Compound & Space group & System & Method & Remark & Result \\
\hline
wurtzite ZnO & P63mc & Al on Zn's site next to Cu on Zn's site, charge +1, Cs symmetry & HSE06 at r2SCAN's lattice & - & average distance between the defect Al atom and 4 neighboring O atoms 1.787 angstrom \\
C$_{6}$H$_{6}$ adsorbed on the Si/Ti termination of Ti$_{5}$Si$_{3}$(0001) & - & - & detailed balance with unit sticking on rev-vdW-DF2 & this method missed its lab check on binding energies; the program warned about an electronic state & log10 of the rate constant for desorption in s⁻¹ at 200 °C -3.7; log10 of the rate constant for desorption in s⁻¹ at 300 °C -0.1; log10 of the rate constant for desorption in s⁻¹ at 400 °C 2.3 \\